Simulation summary

rhombohedral Mo$_3$N$_2$ (R-3m, no. 166) by HSE12s → calculated band gap 0.00 eV
hexagonal Ca$_5$Bi$_3$ (P6$_3$/mcm, no. 193), arsenic incorporated on the bismuth sublattice (As$_\text{Bi}$), 1 out of 12 by DFT (LDA) (remark: doubtful: it includes the strain energy of another functional's geometry) → substitution energy -0.32 eV